DFT results

When the (1 1 1) surface plane of barium strontium oxide BaSr<sub>2</sub>O (space group Fd-3m) (terminated by a half layer of Sr over Ba) is calculated with r²SCAN+rVV10, the WF is 2.47 eV. When the (1 0 1) surface plane of barium scandium oxide Ba<sub>4</sub>Sc<sub>3</sub>O<sub>10</sub> (space group I4/mmm) (terminated by O over ScO, O and Ba) is calculated with r2SCAN, the WF is 4.58 eV. When V<sub>6</sub>SiSb(1 1 1) surface (space group Pm-3) (terminated by 3 V over Sb) is calculated with r2SCAN, the WF is 3.84 eV. When the (114) surface of NiCu2Zn5 (space group I4/mmm) (ending in NiCu2Zn5 over NiCu2Zn5) is calculated with r2SCAN, the WF is 4.78 eV. We ran r2SCAN on the (001) surface of PdSe (space group P42/m) (ending in 2 Se over 3 Pd) and found that its WF is 5.50 eV. When intermetallic Os<sub>4</sub>Al<sub>13</sub>(0 1 0) surface (space group C2/m) (terminated by Os<sub>4</sub>Al<sub>13</sub> over Os<sub>4</sub>Al<sub>13</sub>) is calculated with r2SCAN, the WF is 4.60 eV. When intermetallic EuGa(1 0 0) surface (space group C2/m) (terminated by Eu over Eu and 2 Ga) is calculated with r2SCAN, the WF is 2.65 eV. When intermetallic Sr<sub>2</sub>PtIn<sub>2</sub>(2 0 -1) surface (space group C2/m) (terminated by Sr over Sr and In) is calculated with r2SCAN, the WF is 2.45 eV. We ran r²SCAN+rVV10 on the (10-1) surface of La4PTe2S (space group P2/m) (ending in La over PTe) and found that its WF is 2.86 eV. When Y<sub>3</sub>Mg<sub>3</sub>RhPtCu(0001) surface (space group P-6) (terminated by Y<sub>3</sub>Cu over Mg<sub>3</sub>RhPt) is calculated with r2SCAN, the WF is 3.08 eV. When the (103) surface of Ga2IrRhSr (space group I-4m2) (terminated by Ir over Ga) is calculated with r2SCAN, the WF is 4.17 eV. When the (110) surface of Pr2Ni5B4 (space group C2/m) (ending in B over Ni) is calculated with r2SCAN, the WF is 3.41 eV.